Calculations on platinum at the gallium position in zinc-blende GaP (space group F4̄3m, #216) (charge -2, spin 1/2, about Cs symmetry, nucleus: P with 4 Ga at 2.35 to 2.38 Å, 5.87 Å from the atom with the most spin, mean of 4 alike) with PBEsol on HSE06 geometries (remark: the isotropic part lacks core polarization; in a test radical the isotropic part was over 25% off the all-electron value) yield an isotropic ³¹P hyperfine coupling a of 53.4 MHz and an axial ³¹P hyperfine coupling b (A∥ = a + 2b) of 9.08 MHz. Calculations on the nitrogen–oxygen complex (N_P–O_P) in zinc-blende InP (space group F4̄3m, #216) (charge 0, spin 1/2, about Cs symmetry, nucleus: P with 4 In at 2.55 to 2.63 Å, 2.63 Å from the atom with the most spin, mean of 2 alike) with DD-PBE0 on HSE06 geometries (remark: the isotropic part lacks core polarization) yield an isotropic ³¹P hyperfine coupling a of 155 MHz and an axial ³¹P hyperfine coupling b (A∥ = a + 2b) of 20.5 MHz.